First-principles data

[RPBE-D3//r2SCAN+rVV10] SiMe3Cl adsorbed on AlN(0001), with NH2 on three in four of the top Al atoms and NH3 on the rest, not dissociated, surface concentration 1.00E14 cm-2 (remark: not checked against measurements; the slab has an unscreened polarization field): Ead (negative values indicate attraction to the surface) = -0.42 eV
[r2SCAN+rVV10] NbCl5 on H-covered Ru(0001) (θ_H = 1 ML, fcc hollows), not dissociated, surface concentration 0.99E14 cm-2: shortest nonbonded distance from Nb of the adsorbed species to Ru of the substrate surface = 4.34 Å, largest Nb-Cl bond length change, adsorbed minus free molecule = 0.046 Å
[r2SCAN ΔSCF on r2SCAN+rVV10 geometries] OH-terminated amorphous SiO2 (4.1 OH nm⁻²), C atom (in a molecule with no bond to the surface; bonded to O and Ru; C-O 1.14 Å, C-Ru 1.93 Å; one of 2 alike) of intact adsorbed tricarbonyl(1,3-cyclohexadiene)ruthenium, θ = 0.69 nm⁻² (remark: its lab check passed, but had no case like this; one small patch, and a learned potential made the glass; the surface is metastable, as it has a lower form): C 1s XPS binding energy referred to the vacuum level of the surface before adsorption and calibrated to a single measured peak = 292.76 eV
[rev-vdW-DF2 on r2SCAN+rVV10 geometries] amorphous As2Se3, reaction As-As + H2O → As-OH + H-As of one molecule with one As-As bond, mean over 3 typical bonds (remark: barely checked against measurements; a learned potential made the glass; probably about 0.2 eV too low, to judge by coupled cluster on molecules; many such bonds gave no path; at some sites the attacked bond doesn't fully break; at some sites a higher saddle may lie on the way): E(TS) − E(free molecule) − E(empty glass) = 1.73 eV, Ea (from the molecule's lowest state next to the bond) = 2.14 eV
[harmonic transition-state theory on optB88-vdW//rev-vdW-DF2] the reaction Ru(acac)(CO)2* → Ru(acac)(CO)* + CO* on Ru/Si-terminated CsCl-type RuSi(110), acac: acetylacetonate (remark: the same calculation in rev-vdW-DF2 missed its lab check on barriers): decadic logarithm of the forward rate coefficient in s⁻¹ at 200 °C = 8.7, decadic logarithm of the forward rate coefficient in s⁻¹ at 300 °C = 9.6, decadic logarithm of the forward rate coefficient in s⁻¹ at 400 °C = 10.3, log10(k_rev/s⁻¹) at 300 °C, per site at unit coverages = 8.0
[harmonic transition-state theory on r2SCAN+rVV10//rev-vdW-DF2] AlF(a) → Al(a) + F(a) dissociation step on the Ir(111) facet (remark: the same calculation in rev-vdW-DF2 missed its lab check on barriers): decadic logarithm of the forward rate coefficient in s⁻¹ at 200 °C = -16.0, decadic logarithm of the forward rate coefficient in s⁻¹ at 300 °C = -11.0, decadic logarithm of the forward rate coefficient in s⁻¹ at 400 °C = -7.5, log10(k_rev/s⁻¹) at 300 °C, per site at unit coverages = 10.4, log10 of the reactive uptake coefficient per gas-surface collision at T = 300 °C = 0.0
[transition-state theory on RPBE with r2SCAN+rVV10's prefactor] isolated Al adatom on Al(111) with 0.25 ML of Si substituted into the surface layer (remark: not checked against measurements; the added element's arrangement is assumed): single-path hopping rate in the most favourable direction at 25 °C = 1.2e+08 s⁻¹, single-path hopping rate in the most favourable direction at 100 °C = 9.7e+08 s⁻¹, single-path hopping rate in the most favourable direction at 250 °C = 1e+10 s⁻¹, single-path hopping rate in the most favourable direction at 400 °C = 3.7e+10 s⁻¹
[r2SCAN-D4//ωB97X-D3(BJ)] EI fragmentation Hf(NH2)2 + e⁻ → [NH2]⁺ + Hf(NH2) + 2e⁻ (gas phase) (remark: not checked against measurements; the spin-orbit correction may lower a closed shell slightly too much): 0 K thermochemical threshold energy = 15.26 eV
[r²SCAN] InGaZnO4 (space group P2/m), Al on Ga's site next to Sn on Ga's site, Ga and Zn ordered in rows, charge +1 (remark: such values missed their lab check): initial-state ΔBE(O 1s) vs. defect-free crystal (single atom at r = 3.3 Å from defect center) = 0.03 eV, initial-state ΔBE(O 1s) vs. defect-free crystal (single atom at r = 3.5 Å from defect center) = 0.78 eV
[CCSD(T)//ωB97X-D3(BJ)] gaseous BH3(SMe2), name: (dimethyl sulfide)trihydridoboron (remark: not checked against measurements): IE_v = 10.26 eV, adiabatic ionisation energy = 9.20 eV
[transition-state theory on rev-vdW-DF2//r2SCAN+rVV10] dimerized Ge(100)-(2×1) with one terminal Ge-H bond per dimer atom, etch step (*Ge)2(*GeH)GeF + H2O(g) → (*Ge)(*GeH)GeF(OH) + *GeH (H2O breaking the Ge-Ge back bond), computational cell spanning 1.28 nm² in the surface plane (remark: r2SCAN+rVV10 missed its lab check on barriers): log₁₀[r(1 Torr, 25 °C)/s⁻¹] for reaction from the gas phase (r per free site) = -16.1, log₁₀[r(1 Torr, 250 °C)/s⁻¹] for reaction from the gas phase (r per free site) = -8.3, log₁₀[r(1 Torr, 600 °C)/s⁻¹] for reaction from the gas phase (r per free site) = -3.9, log base 10 of the per-second reaction rate constant of the adsorbed species at 25 °C = -13.3, log base 10 of the per-second reaction rate constant of the adsorbed species at 250 °C = -2.9, log base 10 of the per-second reaction rate constant of the adsorbed species at 600 °C = 2.6
[r2SCAN ΔSCF on r2SCAN+rVV10 geometries] clean W(110), Br atom (bonded to Hf, and to W of the surface; one of 2 alike) of intact adsorbed HfBr4, θ = 0.88 nm⁻² (remark: not checked against measurements; at best metastable, as a reacted form is lower): ΔEB(Br 3d5/2) relative to Hf-bonded Br in HfBr4 gas with the surface's pre-adsorption work function added = -2.04 eV, Br 3d5/2 binding-energy shift excluding final-state relaxation, relative to Br bound to Hf in gaseous HfBr4 and aligned to the vacuum level by adding the adsorbate-free work function = 0.35 eV, Br 3d5/2 final-state shift (screening part only) vs. Hf-bonded Br in HfBr4(g), after adding the adsorbate-free surface work function = -2.39 eV
[r2SCAN on r2SCAN+rVV10 geometries] bare, distorted (100) surface of cubic TaN, surface Ta atom (bonded to 5 N, and to Cl of the adsorbate; 0.7 Å below the adsorbate-free surface's top heavy atom) beside intact adsorbed SiMe3Cl, θ = 0.65 nm⁻² (remark: the thin slab distorts; the surface is metastable, as it has a lower form; at best metastable, as a reacted form is lower): ground-state QTAIM charge of Ta = 1.84 e, q_Bader(Ta) with the core hole (hole charge included) = 1.34 e
[rev-vdW-DF2] reaction of adsorbed Mo(OH) with adsorbed H to give adsorbed Mo and adsorbed H2O on the (321) surface of molybdenum (remark: the saddle is only one stage's, and another may be higher; DFT didn't follow the whole path): Mo–O distance in the transition state, breaking bond = 2.19 Å, oxygen-hydrogen distance in the activated complex (bond being formed) = 1.27 Å, TS imaginary mode frequency with a frozen slab (absolute value) = 1293 1/cm, net Bader charge of the adsorbate at the transition state = -0.27 e, change in forward activation energy on including zero-point energy = -0.10 eV
[r2SCAN+rVV10//rev-vdW-DF2] reaction of adsorbed RhCl3 with adsorbed SiCl3 to form adsorbed RhCl2 and SiCl4 on silicon-terminated RhSi(011) (MnP-type structure with b < a < c) (remark: the same calculation in rev-vdW-DF2 missed its lab check; further bonds break past the saddle): E_act vs. separately adsorbed reactants = 1.24 eV
[LAK on r2SCAN geometries] 4H-SiC (P63mc) with Ga on 1.56% of the Si sites (7.6×10²⁰ cm⁻³), periodic array of neutral dopants, site beside 4 C (hexagonal), at the undoped r2SCAN lattice, site symmetry 3m, no spin-orbit coupling (remark: not checked against measurements; another form is close in energy, and other methods may prefer it): number of free holes per dopant atom = 1